Crystal	Space group	Case	Theory	Remark	Result
tetragonal ScNi2Ge3	I4/mmm	(001) surface, 11.9 Å thick	HSE06 hybrid DFT	doubtful: it includes the strain energy of another functional's geometry	surface energy σ 1.41 J/m²
tetragonal Sc3Cu2Al	P4/mmm	(101) surface, 9.2 Å thick	HSE06 hybrid DFT	-	electron work function 3.58 eV
tetragonal LaYBi	I4/mmm	(100) surface, 8.9 Å thick	SevenNet-0 (machine-learned potential)	-	surface energy σ 0.50 J/m²
monoclinic HfZrGa2	C2	neutral O_{i} center, cell size N_atoms = 32	MS0	-	density of states N(E) averaged over approximately EF ± 0.4 eV 0.495 states/eV per atom
In2AlPSbAs	Pm	-	r2SCAN meta-GGA	-	density 4.847 g/cm³; average nearest-neighbor distance ⟨dNN⟩ 2.537 Å; a 7.405 Å; unit cell dimension b 4.278 Å; c-axis lattice parameter 10.48 Å; lattice parameter β (conventional cell) 90.07 °
monoclinic In4AlAs3Sb2	Cm	-	PET-MAD-S 1.6 (machine-learned potential)	-	θD from the mean sound velocity 233.7 K
tetragonal Rh8Co	I4/mmm	(100) surface, 8.0 Å thick	r2SCAN meta-GGA	not the ground state	surface energy σ 2.51 J/m²
monoclinic RuRh2Pt6	C2/m	(100) surface, 8.2 Å thick	r2SCAN meta-GGA	-	average nearest-neighbor distance ⟨dNN⟩ 2.639 Å; slab thickness between the outermost nuclei 6.685 Å; shortest interatomic distance 2.571 Å